{"compound": "BeHg₃Se₄", "space_group": "I4̄2m, tetragonal", "method": "r2SCAN+rVV10", "shear modulus [GPa]": 19, "Young's modulus [GPa]": 51}
{"compound": "AlBaGe", "space_group": "P6̄m2, hexagonal", "method": "r2SCAN+rVV10", "shear modulus [GPa]": 39, "Young's modulus [GPa]": 93}
{"compound": "CdK₆Te₄", "space_group": "P6₃mc, hexagonal", "method": "DFT-r2SCAN", "shear modulus [GPa]": 7, "Young's modulus [GPa]": 19}
{"compound": "Os₃Gd₂B₅", "space_group": "C2, monoclinic", "method": "DFT-r2SCAN", "shear modulus [GPa]": 85, "Young's modulus [GPa]": 220}
{"compound": "Ga₂Mg₂Te₂S₃", "space_group": "P3̄m1, trigonal", "method": "r2SCAN+rVV10", "shear modulus [GPa]": 23, "Young's modulus [GPa]": 57}
{"compound": "PtNi₄Y", "space_group": "Cmmm, orthorhombic", "method": "DFT-r2SCAN", "shear modulus [GPa]": 80, "Young's modulus [GPa]": 209}
{"compound": "Zr₃Ca₅F₂₂", "space_group": "P2₁2₁2, orthorhombic", "method": "r2SCAN+rVV10", "shear modulus [GPa]": 43, "Young's modulus [GPa]": 113}
{"compound": "Hf₅Ba₆S₁₆", "space_group": "I4/mmm, tetragonal", "method": "r2SCAN+rVV10", "shear modulus [GPa]": 42, "Young's modulus [GPa]": 106}
{"compound": "orthorhombic NiGe", "space_group": "Pnma", "method": "DFT-PBEsol", "shear modulus [GPa]": 68, "Young's modulus [GPa]": 178}
{"compound": "Ga₃Os", "space_group": "P4₂/mnm, tetragonal", "method": "r2SCAN+rVV10", "shear modulus [GPa]": 80, "Young's modulus [GPa]": 201}
{"compound": "Sc23MoSe24S24", "space_group": "P1", "method": "DFT-r2SCAN", "shear modulus [GPa]": 31, "Young's modulus [GPa]": 79}
{"compound": "Ti₂Na₂Si₂O₉", "space_group": "Pbcn, orthorhombic", "method": "r2SCAN+U", "shear modulus [GPa]": 68, "Young's modulus [GPa]": 169}
{"compound": "BiNiO₅As", "space_group": "P1̄, triclinic", "method": "r2SCAN+U+rVV10", "shear modulus [GPa]": 42, "Young's modulus [GPa]": 108}
{"compound": "Al₂CS", "space_group": "R3̄m, rhombohedral", "method": "DFT-r2SCAN", "shear modulus [GPa]": 27, "Young's modulus [GPa]": 67}
{"compound": "Al₅Pd₂", "space_group": "P6₃/mmc, hexagonal", "method": "DFT-r2SCAN", "shear modulus [GPa]": 48, "Young's modulus [GPa]": 126}
{"compound": "Hg8Cd3PtTe8S4", "space_group": "Cm", "method": "r2SCAN+rVV10", "shear modulus [GPa]": 13, "Young's modulus [GPa]": 36}
{"compound": "orthorhombic Co₂Si", "method": "DFT-r2SCAN", "shear modulus [GPa]": 117, "Young's modulus [GPa]": 302, "experimental value": "Young's modulus 150 GPa"}
{"compound": "La2CdBi4", "space_group": "P-4m2", "method": "r2SCAN+rVV10", "shear modulus [GPa]": 25, "Young's modulus [GPa]": 65}
{"compound": "Ti₂HfN₄", "space_group": "Pnma, orthorhombic", "method": "DFT-r2SCAN", "shear modulus [GPa]": 99, "Young's modulus [GPa]": 256}
{"compound": "BiSc₂Te", "space_group": "Pbcm, orthorhombic", "method": "DFT-r2SCAN", "shear modulus [GPa]": 39, "Young's modulus [GPa]": 98}
{"compound": "BaRuP", "space_group": "P4/nmm", "method": "r2SCAN+rVV10", "shear modulus [GPa]": 21, "Young's modulus [GPa]": 53}
{"compound": "Ga15IrSe40", "space_group": "P1", "method": "r2SCAN+rVV10", "shear modulus [GPa]": 13, "Young's modulus [GPa]": 33}
{"compound": "VSc₂Te₄", "space_group": "C2/m, monoclinic", "method": "DFT-r2SCAN", "shear modulus [GPa]": 31, "Young's modulus [GPa]": 76}
{"compound": "FeAlO₅P", "space_group": "P2₁/c, monoclinic", "method": "r2SCAN+U", "shear modulus [GPa]": 40, "Young's modulus [GPa]": 105}